Calculated properties

monoclinic Ba2 La1 Np1 S6 (P21/c, monoclinic) by r²SCAN+rVV10 → electric field gradient (EFG) Vzz at barium nuclei -5.05 ×10²¹ V/m², asymmetry parameter of the electric field gradient at Ba 0.24, magnitude of e²qQ/h at the Ba site 28.8 MHz, highest Ba NQR frequency 14.5 MHz, electric field gradient (EFG) Vzz at lanthanum nuclei 2.10 ×10²¹ V/m², asymmetry parameter of the electric field gradient at La 0.89
tetragonal B2 Ru2 Si1 (I4/mmm, tetragonal) by r²SCAN → electric field gradient (EFG) Vzz at boron nuclei -1.21 ×10²¹ V/m², asymmetry parameter of the electric field gradient at B 0.00, magnitude of e²qQ/h at the B site 1.19 MHz, highest B NQR frequency 0.595 MHz
cubic Al4 Ca1 Zr1 (F-43m, cubic) by r²SCAN → electric field gradient (EFG) Vzz at calcium nuclei 0.00 ×10²¹ V/m², electric field gradient (EFG) Vzz at zirconium nuclei 0.00 ×10²¹ V/m², electric field gradient (EFG) Vzz at aluminum nuclei 0.94 ×10²¹ V/m², asymmetry parameter of the electric field gradient at Al 0.00, magnitude of e²qQ/h at the Al site 3.34 MHz, highest Al NQR frequency 1.00 MHz
monoclinic O6 Pd1 Sr2 Te1 (C2/m, monoclinic) by r²SCAN → electric field gradient (EFG) Vzz at strontium nuclei -8.09 ×10²¹ V/m², asymmetry parameter of the electric field gradient at Sr 0.57, magnitude of e²qQ/h at the Sr site 59.7 MHz, highest Sr NQR frequency 9.68 MHz, electric field gradient (EFG) Vzz at tellurium nuclei -11.2 ×10²¹ V/m², asymmetry parameter of the electric field gradient at Te 0.01
orthorhombic Ba1 Cd2 O7 Ti2 (Imm2, orthorhombic) by r²SCAN → electric field gradient (EFG) Vzz at titanium nuclei 4.22 ×10²¹ V/m², asymmetry parameter of the electric field gradient at Ti 0.36, magnitude of e²qQ/h at the Ti site 25.2 MHz, highest Ti NQR frequency 5.33 MHz
CuNiCrO4 (Imma) by r²SCAN+U → electric field gradient (EFG) Vzz at copper nuclei 14.0 ×10²¹ V/m², asymmetry parameter of the electric field gradient at Cu 0.92, magnitude of e²qQ/h at the Cu site 74.2 MHz, highest Cu NQR frequency 42.0 MHz, electric field gradient (EFG) Vzz at nickel nuclei -1.92 ×10²¹ V/m², asymmetry parameter of the electric field gradient at Ni 0.03
trigonal Br6 Cs1 La1 Sr1 (P-31c, trigonal) by r²SCAN+rVV10 → electric field gradient (EFG) Vzz at cesium nuclei 1.77 ×10²¹ V/m², asymmetry parameter of the electric field gradient at Cs 0.00, magnitude of e²qQ/h at the Cs site 0.147 MHz, highest Cs NQR frequency 0.031 MHz, electric field gradient (EFG) Vzz at strontium nuclei 0.21 ×10²¹ V/m², asymmetry parameter of the electric field gradient at Sr 0.00
hexagonal Fe1 La1 Ni2 (P63/mmc, hexagonal) by r²SCAN → electric field gradient (EFG) Vzz at nickel nuclei 5.34 ×10²¹ V/m², asymmetry parameter of the electric field gradient at Ni 0.00, magnitude of e²qQ/h at the Ni site 20.9 MHz, highest Ni NQR frequency 10.5 MHz
monoclinic F2 Gd2 Mg1 Na2 O12 Si4 (P21/c, monoclinic) by r²SCAN → electric field gradient (EFG) Vzz at fluorine nuclei -3.47 ×10²¹ V/m², asymmetry parameter of the electric field gradient at F 0.65
orthorhombic Mn1 Ni3 Rh4 (Pmma, orthorhombic) by r²SCAN → electric field gradient (EFG) Vzz at manganese nuclei -0.91 ×10²¹ V/m², asymmetry parameter of the electric field gradient at Mn 0.41, magnitude of e²qQ/h at the Mn site 7.30 MHz, highest Mn NQR frequency 2.12 MHz
RbGa3P6O20 (C2221) by r²SCAN → electric field gradient (EFG) Vzz at rubidium nuclei -3.78 ×10²¹ V/m², asymmetry parameter of the electric field gradient at Rb 0.46, magnitude of e²qQ/h at the Rb site 12.2 MHz, highest Rb NQR frequency 6.32 MHz
monoclinic Cl6 Fe1 Sr1 Tl2 (P21/c, monoclinic) by r²SCAN+U+rVV10 → electric field gradient (EFG) Vzz at thallium nuclei -3.96 ×10²¹ V/m², asymmetry parameter of the electric field gradient at Tl 0.24, electric field gradient (EFG) Vzz at strontium nuclei 1.30 ×10²¹ V/m², asymmetry parameter of the electric field gradient at Sr 0.36, magnitude of e²qQ/h at the Sr site 9.56 MHz, highest Sr NQR frequency 1.58 MHz
monoclinic Bi1 Cl4 Ga1 (C2/c, monoclinic) by r²SCAN+rVV10 → electric field gradient (EFG) Vzz at gallium nuclei -1.38 ×10²¹ V/m², asymmetry parameter of the electric field gradient at Ga 0.86, magnitude of e²qQ/h at the Ga site 5.70 MHz, highest Ga NQR frequency 3.18 MHz, electric field gradient (EFG) Vzz at bismuth nuclei -6.03 ×10²¹ V/m², asymmetry parameter of the electric field gradient at Bi 0.82
cubic La3 Sb3 Sr1 (P213, cubic) by r²SCAN+rVV10 → electric field gradient (EFG) Vzz at strontium nuclei -2.19 ×10²¹ V/m², asymmetry parameter of the electric field gradient at Sr 0.00, magnitude of e²qQ/h at the Sr site 16.2 MHz, highest Sr NQR frequency 2.69 MHz, electric field gradient (EFG) Vzz at antimony nuclei 6.96 ×10²¹ V/m², asymmetry parameter of the electric field gradient at Sb 0.14
tetragonal Mg1 P3 Rh4 Y2 (P-4m2, tetragonal) by r²SCAN → electric field gradient (EFG) Vzz at yttrium nuclei 4.46 ×10²¹ V/m², asymmetry parameter of the electric field gradient at Y 0.56, electric field gradient (EFG) Vzz at magnesium nuclei -1.07 ×10²¹ V/m², asymmetry parameter of the electric field gradient at Mg 0.00, magnitude of e²qQ/h at the Mg site 5.13 MHz, highest Mg NQR frequency 1.54 MHz
orthorhombic Al3 In1 La1 (Imma, orthorhombic) by r²SCAN → electric field gradient (EFG) Vzz at lanthanum nuclei -0.76 ×10²¹ V/m², asymmetry parameter of the electric field gradient at La 0.80, magnitude of e²qQ/h at the La site 3.77 MHz, highest La NQR frequency 0.754 MHz, electric field gradient (EFG) Vzz at indium nuclei -10.6 ×10²¹ V/m², asymmetry parameter of the electric field gradient at In 0.80
rhombohedral Cu1 S8 Sc4 Y1 (R3m, rhombohedral) by r²SCAN → electric field gradient (EFG) Vzz at yttrium nuclei -1.28 ×10²¹ V/m², asymmetry parameter of the electric field gradient at Y 0.00, electric field gradient (EFG) Vzz at copper nuclei 0.21 ×10²¹ V/m², asymmetry parameter of the electric field gradient at Cu 0.00, magnitude of e²qQ/h at the Cu site 1.10 MHz, highest Cu NQR frequency 0.551 MHz
orthorhombic B1 Ba1 Ge1 Rh3 (Cmcm, orthorhombic) by r²SCAN → electric field gradient (EFG) Vzz at barium nuclei -4.93 ×10²¹ V/m², asymmetry parameter of the electric field gradient at Ba 0.55, magnitude of e²qQ/h at the Ba site 28.2 MHz, highest Ba NQR frequency 14.8 MHz, electric field gradient (EFG) Vzz at germanium nuclei -10.3 ×10²¹ V/m², asymmetry parameter of the electric field gradient at Ge 0.10
tetragonal Ni5 Si1 Ti1 (P4/mmm, tetragonal) by r²SCAN → electric field gradient (EFG) Vzz at titanium nuclei 0.48 ×10²¹ V/m², asymmetry parameter of the electric field gradient at Ti 0.00, magnitude of e²qQ/h at the Ti site 2.84 MHz, highest Ti NQR frequency 0.609 MHz, electric field gradient (EFG) Vzz at silicon nuclei 1.15 ×10²¹ V/m², asymmetry parameter of the electric field gradient at Si 0.00
orthorhombic Ce2 Li1 Na1 S4 (Imma, orthorhombic) by r²SCAN → electric field gradient (EFG) Vzz at sodium nuclei 0.043 ×10²¹ V/m², asymmetry parameter of the electric field gradient at Na 0.54, magnitude of e²qQ/h at the Na site 0.108 MHz, highest Na NQR frequency 0.057 MHz, electric field gradient (EFG) Vzz at lithium nuclei -0.005 ×10²¹ V/m², asymmetry parameter of the electric field gradient at Li 0.33
rhombohedral Al2 Mg1 Pd4 Y1 (R-3m, rhombohedral) by r²SCAN → electric field gradient (EFG) Vzz at yttrium nuclei -5.32 ×10²¹ V/m², asymmetry parameter of the electric field gradient at Y 0.00, electric field gradient (EFG) Vzz at magnesium nuclei -0.27 ×10²¹ V/m², asymmetry parameter of the electric field gradient at Mg 0.00, magnitude of e²qQ/h at the Mg site 1.30 MHz, highest Mg NQR frequency 0.391 MHz
trigonal Br9 Cd2 Rb3 Sr1 (P-3m1, trigonal) by r²SCAN+rVV10 → electric field gradient (EFG) Vzz at strontium nuclei -1.54 ×10²¹ V/m², asymmetry parameter of the electric field gradient at Sr 0.00, magnitude of e²qQ/h at the Sr site 11.3 MHz, highest Sr NQR frequency 1.89 MHz, electric field gradient (EFG) Vzz at cadmium nuclei 0.28 ×10²¹ V/m², asymmetry parameter of the electric field gradient at Cd 0.00
orthorhombic Al3 In3 Y2 (Pmmm, orthorhombic) by r²SCAN → electric field gradient (EFG) Vzz at yttrium nuclei -0.53 ×10²¹ V/m², asymmetry parameter of the electric field gradient at Y 0.78
trigonal Cl6 In1 Li1 Pa1 (P-31c, trigonal) by r²SCAN+rVV10 → electric field gradient (EFG) Vzz at lithium nuclei -0.015 ×10²¹ V/m², asymmetry parameter of the electric field gradient at Li 0.00, magnitude of e²qQ/h at the Li site 0.014 MHz, highest Li NQR frequency 0.007 MHz, electric field gradient (EFG) Vzz at indium nuclei -0.89 ×10²¹ V/m², asymmetry parameter of the electric field gradient at In 0.00